DFT results

reaction 22 TiSi(s) + Ti(N(CH3)2)4(g) → 11 TiSi2(s) + 8 TiC(s) + 4 TiN(s) + 12 H2(g) | r2SCAN+rVV10//rev-vdW-DF2 (remark: this method missed its lab check, putting depositions too far uphill) | E_elec(products) − E_elec(reactants) -8.14 eV | free energy of reaction, ΔGr, at 200 °C and a partial pressure of 1 bar for each gas -16.77 eV | free energy of reaction, ΔGr, at 300 °C and a partial pressure of 1 bar for each gas -17.99 eV | free energy of reaction, ΔGr, at 400 °C and a partial pressure of 1 bar for each gas -19.24 eV